Calculated properties

defect chalcopyrite ZnGa$_{2}$S$_{4}$, T = 300 K | r2SCAN | 50% quantile of the κ$_{L}$-weighted phonon frequency distribution: 50 cm^-1 | 90% quantile of the κ$_{L}$-weighted phonon frequency distribution: 84 cm^-1
FeScTeO$_{6}$ (P4$_{2}$nm), T = 300 K | r2SCAN+U | 50% quantile of the κ$_{L}$-weighted phonon frequency distribution: 83 cm^-1 | 90% quantile of the κ$_{L}$-weighted phonon frequency distribution: 180 cm^-1
Ti$_{2}$Pt$_{2}$InBi (I$\bar{4}$2d), T = 300 K | r2SCAN | 50% quantile of the κ$_{L}$-weighted phonon frequency distribution: 38 cm^-1 | 90% quantile of the κ$_{L}$-weighted phonon frequency distribution: 90 cm^-1
Ca$_{5}$Si$_{2}$N$_{6}$ (C2/m), T = 300 K | r2SCAN | 50% quantile of the κ$_{L}$-weighted phonon frequency distribution: 115 cm^-1 | 90% quantile of the κ$_{L}$-weighted phonon frequency distribution: 375 cm^-1
BiMnO$_{3}$ (C2/c), T = 300 K | r2SCAN+U | 50% quantile of the κ$_{L}$-weighted phonon frequency distribution: 45 cm^-1 | 90% quantile of the κ$_{L}$-weighted phonon frequency distribution: 220 cm^-1
Bi2MnSnO6 (R3), at 300 K | r2SCAN+U | 50% quantile of the κ$_{L}$-weighted phonon frequency distribution: 40 cm^-1 | 90% quantile of the κ$_{L}$-weighted phonon frequency distribution: 106 cm^-1
CaAgBi (P6$_{3}$mc), T = 300 K | r2SCAN+rVV10 | 50% quantile of the κ$_{L}$-weighted phonon frequency distribution: 35 cm^-1 | 90% quantile of the κ$_{L}$-weighted phonon frequency distribution: 135 cm^-1
Bi$_{2}$FeInO$_{6}$ (R3), T = 300 K | r2SCAN+U | 50% quantile of the κ$_{L}$-weighted phonon frequency distribution: 39 cm^-1 | 90% quantile of the κ$_{L}$-weighted phonon frequency distribution: 137 cm^-1
ZnIn$_{2}$Te$_{2}$Se$_{2}$ (C2), T = 600 K | r2SCAN+rVV10 | 50% quantile of the κ$_{L}$-weighted phonon frequency distribution: 30 cm^-1 | 90% quantile of the κ$_{L}$-weighted phonon frequency distribution: 61 cm^-1
Y$_{3}$ONTe$_{2}$ (Pnma), T = 300 K | r2SCAN | 50% quantile of the κ$_{L}$-weighted phonon frequency distribution: 49 cm^-1 | 90% quantile of the κ$_{L}$-weighted phonon frequency distribution: 153 cm^-1
CrPS$_{4}$ (P$\bar{1}$), T = 300 K | r2SCAN+rVV10 | 50% quantile of the κ$_{L}$-weighted phonon frequency distribution: 53 cm^-1 | 90% quantile of the κ$_{L}$-weighted phonon frequency distribution: 197 cm^-1
BaTi$_{2}$F$_{10}$ (C2/c), T = 300 K | r2SCAN | 50% quantile of the κ$_{L}$-weighted phonon frequency distribution: 46 cm^-1 | 90% quantile of the κ$_{L}$-weighted phonon frequency distribution: 416 cm^-1